{"compound": "an isolated pair of neutral B and Ar atoms", "system": "lowest electronic state found, relative to the separate atoms", "method": "scalar-relativistic r2SCAN", "remark": "not checked against measurements", "interaction energy at a separation of 2.2 Å [eV]": 0.420, "interaction energy at a separation of 2.4 Å [eV]": 0.211, "interaction energy at a separation of 2.6 Å [eV]": 0.095, "interaction energy at a separation of 2.8 Å [eV]": 0.034, "interaction energy at a separation of 3 Å [eV]": 0.005}
{"compound": "W adatom on free-standing O-doped 1H-MoTe₂ monolayer (one upper-face Te replaced by O)", "method": "rev-vdW-DF2 on r2SCAN+rVV10 geometries", "remark": "the same calculation in r2SCAN+rVV10 missed its lab check", "binding energy at the global-minimum site with respect to the free atom, positive if bound [eV]": 6.09, "energy relative to an adatom on the pristine sheet at its deepest site [eV]": -4.34}